cubic Zn6TiO8 (#225) by r²SCAN -> static permittivity 25.6
rhombohedral InGa4P3As2 (#160) by SevenNet-0+D3(BJ) (machine-learned potential) (remark: without LO-TO splitting) -> top optical phonon 357 cm⁻¹
NiCo2Cd3 (P4/mmm), on the lattice of NiCo2Al3 by HSE -> net moment 0.42 μB per atom
K2Li4BiAs (Pmm2) by rSCAN -> volume 26.5 Å³ per atom
trigonal KGeSb (#156) by BEEF-vdW (remark: without LO-TO splitting) -> top optical phonon 207 cm⁻¹
trigonal Sn3Be3Se4Te2 (#156) by r2SCANh -> computed smallest direct gap 1.335 eV
Ta2W2Se6TeS (Cm) by BEEF-vdW -> density of states within about 0.4 eV of the Fermi level 0.502 states/eV per atom
Al3PAsSb (C2221), at 4.5 GPa by BEEF-vdW -> volume 23.2 Å³ per atom
orthorhombic Sr2Bi3 (#71) by PET-OMat-S (machine-learned potential) (remark: without LO-TO splitting) -> top optical phonon 119 cm⁻¹
orthorhombic CuC4N3 (#46) by PET-OMAD-S+D3(BJ) (machine-learned potential) (remark: doubtful: it relaxed to a cell whose proportions differ from the given one's by over 8%) -> energy of formation 0.46 eV per atom
tetragonal TiGeO4 (#119), (110)-plane biaxial strain: -3.6%, cell clamped out of plane by rigid-ion Morse (force field) (remark: without LO-TO splitting) -> top optical phonon 917 cm⁻¹
Mg3Lu (Fm-3m) by SOGGA -> energy of formation -0.02 eV per atom
cubic InAl2Sn (#225) by WC (remark: doubtful) -> density of states within about 0.2 eV of the Fermi level 0.445 states/eV per atom, mean Fermi velocity 12.12 10⁵ m/s
tetragonal TiCuAl (#129) by r²SCAN -> resistivity from phonons at 300 K (in the basal plane) 32.83 μΩ cm, resistivity from phonons at 300 K (along c) 40.19 μΩ cm, electron-phonon coupling constant λ 0.574, electrons' mean free path at 300 K 6.566 nm
trigonal Sc3GaAl2N6 (#164) by GGA-PBEsol -> elastic constant C13 98.68 GPa, elastic constant C33 481.4 GPa, elastic constant C44 118.4 GPa, Poisson's ratio (Hill average) 0.246, longitudinal speed of sound in a polycrystal 9.318 km/s, transverse speed of sound in a polycrystal 5.410 km/s
tetragonal LiRuBr4 (#82) by SCAN+rVV10 (remark: doubtful: a missing or small moment may come from starting with too little spin, or none) -> largest spin moment on one atom 0.782 μB
tetragonal ZrRh2Ga (#139) by GGA-PBEsol -> energy of formation -0.89 eV per atom
tetragonal ZrNiCuSi2 (#119), -2.4% [100] uniaxial strain by SevenNet-l3i5 (machine-learned potential) -> lowest optical phonon at the zone centre (negative if imaginary) 138.2 cm⁻¹
monoclinic Cd2Si2P3Sb (#5) by LDA -> energy of formation -0.10 eV per atom
tetragonal Sr2Fe2OSe2F2 (#139), at 4 gigapascals by HSE -> volume 16.6 Å³ per atom
orthorhombic V6AlGe (#38) by TM (remark: doubtful: the cell isn't fully relaxed) -> density of states within about 0.2 eV of the Fermi level 0.740 states/eV per atom
orthorhombic CaAuC2 (#38), cell parameters taken from CaNiC2 by rev-vdW-DF2 -> density of states within about 0.2 eV of the Fermi level 0.190 states/eV per atom, mean Fermi velocity 5.688 10⁵ m/s
orthorhombic SrNiAgZn2 (#63) by r²SCAN -> computed band gap 0.00 eV
tetragonal ZrNb3C2N2 (#123) by r2SCAN+SOC -> energy of formation -1.03 eV per atom